Simulation summary

LiO8 in #8, P = 1.5 GPa | DFT (r2SCAN) | lowest optical phonon at the zone centre (negative if imaginary) -54.57 cm⁻¹
Y2Sc2AlN5 in #160 | hybrid DFT (HSE06) | lowest optical phonon at the zone centre (negative if imaginary) 104.7 cm⁻¹
TiVCo2P2 in #115 | DFT-PBEsol | lowest optical phonon at the zone centre (negative if imaginary) 193.1 cm⁻¹
Tl2CdGeS4 in #121 | PET-MAD-S 1.6 (machine-learned potential) | lowest optical phonon at the zone centre (negative if imaginary) 15.71 cm⁻¹